Computed values

transition-state theory on ωB97M-V//r²SCAN+rVV10 predicts that the reaction O-H* + AlMe2(OiPr) → O-AlMe(OiPr)* + CH4 (AlMe2(OiPr) = isopropoxodimethylaluminium) at a full inhibitor layer of (dimethylamino)trimethylsilane (bound by SiMe3(NMe2) + H* → SiC3H9* + C2H7N; 2.8 per nm²), less one molecule per cell, on amorphous SiO₂ surface with an OH density of 4.1 nm⁻² (surface cell area 1.45 nm², p = 10 Pa) (remark: not checked against measurements; an unconfirmed saddle; one patch of a glass that a learned potential made; the separated products may be too high; the slab has a lower form; with estimated vibrations) has a log10 of the net turnover frequency in s⁻¹ at 150 °C, neglecting competing reactions of 1.7, a log10 of the net turnover frequency in s⁻¹ at 250 °C, neglecting competing reactions of 0.8 and a log10 of the net turnover frequency in s⁻¹ at 350 °C, neglecting competing reactions of 0.3.